Calculated properties

When a surface Ni atom (bonded to H, 6 Al and 3 Ni, and to As of the adsorbate; level with the adsorbate-free surface's top heavy atom; one of 2 alike) beside reacted AsH3 (split into AsH (on Al and Ni) and 2 × H (on Ni)) on bare NiAl(110) (coverage 1.08 per nm²) is calculated with r²SCAN+rVV10 (remark: other products may be lower), the nickel–hydrogen bond length is 1.63 Å, the minimum Ni–Al bond length is 2.36 Å, the longest Ni-Al bond distance is 2.73 Å, the min. Ni-Ni bond distance is 2.57 Å, the maximum bond distance r_max(Ni–Ni) is 2.86 Å and the Ni–As bond length to the adsorbate is 2.32 Å. When MnP-type ZrTe [Pnma] (r2SCAN structure, axes b < c < a) is calculated with r²SCAN + Boltzmann transport with a constant mean free path (remark: this method missed its lab check), the apparent carrier density 1/(e·abs(⟨RH⟩)) at 295 K is 0.543 ×10²² cm⁻³ and the Hall mobility at 295 K divided by the mean free path in nm is 2.77 cm²/(V s). When Y1 Zn5 [No. 191] (r2SCAN structure) is calculated with HSE, the ρλ along the a axis at constant λ is 14.6 ×10⁻¹⁶ Ω m², the ρλ along the c axis at constant λ is 13.2 ×10⁻¹⁶ Ω m² and the ρ×λ figure of merit (constant mean free path, from the isotropic average of the conductivity tensor) is 14.1 ×10⁻¹⁶ Ω m². When a nitrogen–fluorine defect pair (N_C–F_i) in 4H-silicon carbide (4H polytype, charge +1, spin 1/2, on the quasi-cubic site of C, about Cs symmetry, nucleus: Si with 4 C at 1.87 to 1.91 Å, 2.44 Å from the atom with the most spin) is calculated with HSE (remark: this charge is never the stable one), the atomic spin population (Voronoi partitioning) is 0.000 electrons, the spin-up minus spin-down s occupation in the atom's PAW sphere is 0.002 electrons, the p-orbital spin population in the atom's PAW sphere is -0.004 electrons and the d-projected spin magnetization within the atom's PAW sphere is 0.002 electrons. We ran PBE0-D3(BJ)//ωB97X-D3(BJ) on the gas-phase dissociative ionization e⁻ + Hf(NMe2)2(NEtMe) → Hf(NMe2)2 + NEtMe⁺ (rearranged) + 2 e⁻ (remark: not checked against measurements) and found that its thermochemical onset at 0 K is 9.01 eV. We ran ωB97M-V/SMD//B3LYP-D4 with no outer waters on the [Ru(C2H8N2)(H2O)4]2+ cation in aqueous media (octahedral, singlet, ligand bound by 2 amine N; ligand, in any protonation state: ethylenediamine) and found that its ligand amine N–Ru Wiberg bond order is 0.44, its smallest WBI between Ru and a coordinated water molecule is 0.24 and its WBI_max(Ru–OH₂) is 0.28. We ran optB88-vdW//rev-vdW-DF2 on CO on Ru(0001) (1.02 nm² cell) and found that its coverage-averaged adsorption energy at 1.0/nm², per adsorbate, negative when stable is -1.99 eV, its coverage-averaged adsorption energy at 3.9/nm², per adsorbate, negative when stable is -1.97 eV, its coverage-averaged adsorption energy at 5.9/nm², per adsorbate, negative when stable is -1.94 eV, its coverage-averaged adsorption energy at 7.9/nm², per adsorbate, negative when stable is -1.90 eV, its coverage-averaged adsorption energy at 9.8/nm², per adsorbate, negative when stable is -1.84 eV and its coverage-averaged adsorption energy at 11.8/nm², per adsorbate, negative when stable is -1.81 eV. We ran r²SCAN on a Ga atom (neighbours O at 1.80, 1.86, 1.86 and 1.92 Å; nearest metal Ga at 2.72 Å; 2.75 Å from the defect) at an O vacancy (charge +2; the missing O was bonded to 2 Ga and 1 Zn; nearest metals Ga at 1.6 Å, Zn at 1.9 Å, Zn at 2.5 Å, Ga at 2.8 Å and Zn at 3.1 Å) in InGaZnO4 in the amorphous state (remark: such values missed their lab check; a learned potential made the glass; includes a lasting rearrangement of the glass) and found that its quadrupole interaction constant C_Q of the ⁷¹Ga nucleus is 19.2 MHz and its quadrupole asymmetry parameter η is 0.69.